Computed values

crystal, symmetry, case, functional, remark, result
LaScCo2GeSi, Imm2, -, PBEsol, -, bulk modulus 67 GPa
Fe3CoNi, R3m, "(11-20) surface, 7.4 Å film", PBEsol, not the ground state, calculated band gap 0.00 eV
SrBi2O6, P-31m, "Ti_Bi defect, 1 in 6", r2SCAN, -, net spin moment of the cell 1 μB; largest spin moment on one atom 0.159 μB
ZrIr2Co, C2/m, -, r2SCAN, "doubtful: a missing or small moment may come from starting with too little spin, or none", bulk modulus 259 GPa
Pb3SnSe4, Pmn21, "V_Se^0 defect (site 3 of 3), 32-atom cell", PBEsol, -, calculated gap between filled and empty levels 0.000 eV
CsCl-type SmTl, -, "(110)-oriented surface, 5.5 Å film", r2SCAN, -, calculated band gap 0.00 eV
K2Sb2STe2Se, P1, -, mBEEF, doubtful: it includes the strain energy of another functional's geometry, energy of mixing from K2Sb2SSe3 and K2Sb2STe3 in the P1 structure 15.10 meV/atom
In2Ga2N3As, P3m1, "(11-20)-oriented surface, 5.3 Å film", r2SCAN, -, calculated band gap 0.64 eV
In4Se3S2, C2/m, "Sb_Se defect (5-fold site), 11.1% Sb", WC, -, density of states within about 0.4 eV of the Fermi level 0.239 states/eV per atom
Ti3Cr3CN5, P3m1, "B substituting for N (site 1 of 5), 1 in 20", HSE06, not the ground state; doubtful: the cell isn't fully relaxed, substitution energy 2.33 eV
Ti2Pt2Pd, P4/mbm, "H_i^0 defect, 30-atom cell", r2SCAN, -, largest shift of a host atom 0.131 Å
A15 Fe, Pm-3n, "V_Fe^0 defect (14-fold site), 32-atom cell, from the pure elements", PBEsol, -, formation energy 2.27 eV
SrNi2Si, Pmmn, -, PBEsol, -, elastic Debye temperature 312.1 K
Ga5N2PAs2, R3m, "(11-20)-oriented surface, 3.6 Å film", WC, -, ionization energy 5.51 eV
Cr3Si-type Nb3Pt, -, "Ni_Pt defect, 25% Ni", HSE06, "doubtful: the average over energy may be far from the value at the Fermi level itself, and can even change the other way", density of states within about 0.4 eV of the Fermi level 0.799 states/eV per atom
In3Ga3N4As2, Cm, "neutral In-on-Ga antisite (next to 4 N), 36-atom cell", r2SCAN, -, density of states within about 0.4 eV of the Fermi level 0.065 states/eV per atom